PBE run on WTe2 in Pmn21 finished: spin moment of W = 0.00 μB
B3LYP run on WCl4 in C2/m finished: spin moment of W = 0.00 μB
r2SCANh run on Magnéli phase W10O29 finished: spin moment of W = 0.00 μB
r2SCAN0 run on W18O49 in #10 finished: spin moment of W = 0.09 μB